DFT results

| compound | symmetry | system | theory | result |
|---|---|---|---|---|
| trigonal barium titanium niobium sulfide (Ba2TiNbS6) | P-3m1 | (10-10) slab, film 5.8 angstroms in thickness | LDA | mean nearest-neighbor separation 2.554 Å; slab thickness between the outermost nuclei 3.907 Å; minimum nearest-neighbour distance 2.391 Å |
| tetragonal Pd-Pb compound PdPb2 | I4/mcm | substitutional Pt impurity at the Pd site, Pt doping level: 12.5% | SCAN | near-Fermi-level density of states (DOS, window half-width ≈ 0.4 eV) 0.445 states/eV per atom |
| tetragonal lithium silver chloride (Li4AgCl5) | I4/mmm | - | PBE | unit-cell edge length a 3.743 Å; cell parameter along the c axis 26.56 Å |
| tetragonal RbCsClBr | P4/mmm | - | PBE | maximum phonon frequency at Γ (simulation cell) 100.9 cm-1; E_mix (ref. Cs2ClBr and Rb2ClBr, both P4/mmm) 4.696 meV per atom |